Calculated properties

We ran vdW-DF2 on AgCuIn4 (I422) and found that its computed E_gap is 0.00 eV.
We ran rev-vdW-DF2 on neutral N_i in Nb3CN2 (P-6m2) (pure-element reservoirs, 24-atom supercell) (remark: doubtful: it includes the strain energy of another functional's geometry) and found that its E_f is 2.39 eV.
We ran r2SCAN on Y3InN4 (R-3m) and found that its a-axis lattice constant is 3.443 angstrom and its c-axis lattice parameter is 33.05 angstrom.
We ran PBE on 1T-platinum ditelluride(10-10) (t_film = 3.5 Å) (remark: doubtful: it includes the strain energy of another functional's geometry) and found that its surface energy σ is 0.22 J/m^2.